Crystal	Symmetry	Method	Volume [Å³ per atom]
HoZrSb (holmium zirconium antimonide)	I4/mmm, no. 139	r2SCAN+rVV10	24.8